PBE0 gives KLaTi2O6 (Amm2) a computed maximum bandgap in the neighbourhood of the Fermi energy of 4.084 eV and a computed energy separation between the highest filled and lowest empty states of 4.084 eV.
r²SCAN gives monoclinic Ge2BiSbTe5 (Cm, no. 8) (remark: doubtful: the k-points may have missed a band edge, or a crossing of bands) a computed band gap of 0.20 eV.